Computed values

We ran rev-vdW-DF2 on trigonal HfP2O6F2 (space group #164) and found that its average electron effective mass is 0.91 m0.
When a neutral manganese-on-lithium antisite defect (Mn_Li) in orthorhombic LiMnO4 (space group #63) (48-atom host supercell) is calculated with PBEsol+SOC (remark: doubtful: the moment doesn't fit the electron count, so bands are partly filled on this k-mesh), the total magnetic moment per cell is 5.317 μB, the max. atomic spin moment ms is 3.433 μB and the maximum absolute local orbital moment is 0.009 μB.
When a neutral selenium-on-sulfur antisite defect (Se_S) (site 2 of 2) in orthorhombic ordered PbS0.75Se0.25 (space group #65) (supercell size: 32 atoms, reference: pure elements) is calculated with HSE06 (remark: doubtful: it includes the strain energy of another functional's geometry), the defect formation enthalpy ΔHf is -0.08 eV.
When the neutral neon interstitial (Ne_i) in tetragonal YZn2Al2 (space group #139) (25-atom host supercell) is calculated with r2SCAN+D3(BJ), the electronic density of states near the Fermi level (within about 0.4 eV) is 0.250 states/eV per atom.
We ran r2SCAN on the (11-20) surface of Zr2GaC (space group P63/mmc) (8.2 Å film) (remark: doubtful: it includes the strain energy of another functional's geometry) and found that its specific surface energy is 2.04 J/m2.
When the trigonal NiCu5(11-20) surface (space group #164) (3.8 Å thick layer) is calculated with PBEsol, the near-EF spin polarization is -27.25 % and the max. atomic spin moment ms is 0.565 μB.
We ran SOGGA on nitrogen replacing carbon (N_C) in trigonal Mo2PtC (space group #164) (1 out of 9) (remark: doubtful: it includes the strain energy of another functional's geometry) and found that its energy of substitution is -0.62 eV.
We ran r2SCAN on the monoclinic Ga3PAs2(010) surface (space group #9) (17.8 Å thick layer) and found that its calculated band gap is 1.18 eV.
When the hexagonal CaLaPd4Ge2(11-20) surface (space group #187) (4.3 Å thick layer) is calculated with HSE06, the electron work function is 3.44 eV.
When the trigonal AgMnSe2(11-20) surface (space group #164) (7.5 Å thick layer) is calculated with PBEsol, the specific surface energy is 0.46 J/m2.
We ran PBEsol on silicon replacing gallium (Si_Ga) in monoclinic Sc2Ag3Ga2 (space group #12) (1 out of 8) and found that its electronic density of states near the Fermi level (within about 0.4 eV) is 0.528 states/eV per atom.
We ran r2SCAN+D3(BJ)-ATM on yttrium replacing calcium (Y_Ca) in orthorhombic CaTiO3 (1 out of 8) and found that its energy of substitution is -1.00 eV.